At the HSE06+SOC level, p-type transport in C$_{12}$H$_2$AgBr$_2$N$_4$ (space group No. 2) shows a Seebeck coefficient at 600 K (doping 1e+18 per cm³) of 146 μV/K, a Seebeck coefficient at 600 K (doping 1e+19 per cm³) of 434 μV/K, a Seebeck coefficient at 600 K (doping 1e+20 per cm³) of 292 μV/K and a Seebeck coefficient at 600 K (doping 1e+21 per cm³) of 82 μV/K.
At the r2SCAN+SOC level, electrons in Na2TiF6 (space group P321) (remark: The electrons are so heavy that they may hop rather than move in bands, which the calculation assumes) shows a Seebeck coefficient at 600 K (doping 1e+18 per cm³) of -856 μV/K, a Seebeck coefficient at 600 K (doping 1e+19 per cm³) of -658 μV/K, a Seebeck coefficient at 600 K (doping 1e+20 per cm³) of -459 μV/K and a Seebeck coefficient at 600 K (doping 1e+21 per cm³) of -261 μV/K.
According to HSE06+SOC, p-type transport in Cu4 Mo5 O17 (space group No. 2) (remark: The holes are so heavy that they may hop rather than move in bands, which the calculation assumes) has a Seebeck coefficient at 600 K (doping 1e+18 per cm³) of 737 μV/K, a Seebeck coefficient at 600 K (doping 1e+19 per cm³) of 538 μV/K, a Seebeck coefficient at 600 K (doping 1e+20 per cm³) of 340 μV/K and a Seebeck coefficient at 600 K (doping 1e+21 per cm³) of 145 μV/K.
According to HSE06+SOC, n-type conduction in F1 La2 N1 Se1 (space group No. 12) has a Seebeck coefficient at 600 K (doping 1e+18 per cm³) of -645 μV/K, a Seebeck coefficient at 600 K (doping 1e+19 per cm³) of -448 μV/K, a Seebeck coefficient at 600 K (doping 1e+20 per cm³) of -259 μV/K and a Seebeck coefficient at 600 K (doping 1e+21 per cm³) of -110 μV/K.
According to HSE06+SOC, n-type conduction in Cu2 Se4 Sn1 Zn1 (space group No. 121) has a Seebeck coefficient at 600 K (doping 1e+18 per cm³) of -295 μV/K, a Seebeck coefficient at 600 K (doping 1e+19 per cm³) of -137 μV/K and a Seebeck coefficient at 600 K (doping 1e+20 per cm³) of -93 μV/K.
According to r2SCAN+SOC, n-type conduction in Ag1 Al1 Se4 Sn1 (space group No. 82) has a Seebeck coefficient at 600 K (doping 1e+18 per cm³) of -396 μV/K, a Seebeck coefficient at 600 K (doping 1e+19 per cm³) of -210 μV/K, a Seebeck coefficient at 600 K (doping 1e+20 per cm³) of -101 μV/K and a Seebeck coefficient at 600 K (doping 1e+21 per cm³) of -67 μV/K.
At the r2SCAN+SOC level, p-type transport in D023 Pd$_3$Tl (remark: The undoped crystal's own electrons and holes change the coefficient by 10 μV/K or more up to 10²¹ per cm³ at 300 K, up to 10²¹ at 600 K and up to 10²¹ at 900 K, and the second set's often at heavier doping and lower temperature too. Those values, of which some even have their sign reversed, hang on the overlap, and on giving electrons and holes the same relaxation time) shows a Seebeck coefficient at 600 K (doping 1e+18 per cm³) of 3 μV/K, a Seebeck coefficient at 600 K (doping 1e+19 per cm³) of 3 μV/K, a Seebeck coefficient at 600 K (doping 1e+20 per cm³) of 3 μV/K and a Seebeck coefficient at 600 K (doping 1e+21 per cm³) of 3 μV/K.
At the HSE06+SOC level, n-type conduction in Ga1 O4 Sc1 Zn1 (space group No. 160) shows a Seebeck coefficient at 600 K (doping 1e+18 per cm³) of -456 μV/K, a Seebeck coefficient at 600 K (doping 1e+19 per cm³) of -262 μV/K and a Seebeck coefficient at 600 K (doping 1e+20 per cm³) of -100 μV/K.
At the r2SCAN+SOC level, n-type conduction in Al1 Hf2 Pt2 Sb1 (space group No. 122) (remark: The undoped crystal's own electrons and holes change the coefficient by 10 μV/K or more up to 10¹⁸ per cm³ at 900 K, and the second set's often at heavier doping and lower temperature too. Those values hang on the gap, and on giving electrons and holes the same relaxation time. HSE06 gives these bands a gap of 1.24 eV) shows a Seebeck coefficient at 600 K (doping 1e+18 per cm³) of -642 μV/K, a Seebeck coefficient at 600 K (doping 1e+19 per cm³) of -445 μV/K, a Seebeck coefficient at 600 K (doping 1e+20 per cm³) of -260 μV/K and a Seebeck coefficient at 600 K (doping 1e+21 per cm³) of -106 μV/K.
At the r2SCAN+SOC level, n-type conduction in Se2 Sn1 Sr1 (space group No. 8) (remark: The undoped crystal's own electrons and holes change the coefficient by 10 μV/K or more up to 10¹⁸ per cm³ at 600 K and up to 10¹⁹ at 900 K, and the second set's often at heavier doping and lower temperature too. Those values hang on the gap, and on giving electrons and holes the same relaxation time. r2SCAN usually makes a gap too narrow. HSE06 gives these bands a gap of 0.62 eV) shows a Seebeck coefficient at 600 K (doping 1e+18 per cm³) of -446 μV/K, a Seebeck coefficient at 600 K (doping 1e+19 per cm³) of -270 μV/K and a Seebeck coefficient at 600 K (doping 1e+20 per cm³) of -115 μV/K.
At the HSE06+SOC level, n-type conduction in Cu2 S4 W1 (space group No. 111) shows a Seebeck coefficient at 600 K (doping 1e+18 per cm³) of -662 μV/K, a Seebeck coefficient at 600 K (doping 1e+19 per cm³) of -464 μV/K, a Seebeck coefficient at 600 K (doping 1e+20 per cm³) of -270 μV/K and a Seebeck coefficient at 600 K (doping 1e+21 per cm³) of -108 μV/K.
According to HSE06+SOC, p-type transport in rock-salt MgS (space group No. 225) has a Seebeck coefficient at 600 K (doping 1e+18 per cm³) of 732 μV/K, a Seebeck coefficient at 600 K (doping 1e+19 per cm³) of 534 μV/K, a Seebeck coefficient at 600 K (doping 1e+20 per cm³) of 338 μV/K and a Seebeck coefficient at 600 K (doping 1e+21 per cm³) of 159 μV/K.
According to HSE06+SOC, n-type conduction in O5 V2 (space group No. 63) has a Seebeck coefficient at 600 K (doping 1e+18 per cm³) of -767 μV/K, a Seebeck coefficient at 600 K (doping 1e+19 per cm³) of -568 μV/K, a Seebeck coefficient at 600 K (doping 1e+20 per cm³) of -370 μV/K and a Seebeck coefficient at 600 K (doping 1e+21 per cm³) of -176 μV/K.
At the r2SCAN+SOC level, n-type conduction in Li2 O5 Si1 Ti1 (space group No. 129) shows a Seebeck coefficient at 600 K (doping 1e+18 per cm³) of -781 μV/K, a Seebeck coefficient at 600 K (doping 1e+19 per cm³) of -583 μV/K, a Seebeck coefficient at 600 K (doping 1e+20 per cm³) of -385 μV/K and a Seebeck coefficient at 600 K (doping 1e+21 per cm³) of -193 μV/K.
According to HSE06+SOC, n-type conduction in Mo3 S4 Se4 W1 (space group No. 156) has a Seebeck coefficient at 600 K (doping 1e+18 per cm³) of -520 μV/K, a Seebeck coefficient at 600 K (doping 1e+19 per cm³) of -323 μV/K, a Seebeck coefficient at 600 K (doping 1e+20 per cm³) of -132 μV/K and a Seebeck coefficient at 600 K (doping 1e+21 per cm³) of -56 μV/K.
According to r2SCAN+SOC, p-type transport in glaserite-type K$_3$NaCr$_2$O$_8$ (remark: The holes are so heavy that they may hop rather than move in bands, which the calculation assumes) has a Seebeck coefficient at 600 K (doping 1e+18 per cm³) of 864 μV/K, a Seebeck coefficient at 600 K (doping 1e+19 per cm³) of 665 μV/K, a Seebeck coefficient at 600 K (doping 1e+20 per cm³) of 467 μV/K and a Seebeck coefficient at 600 K (doping 1e+21 per cm³) of 269 μV/K.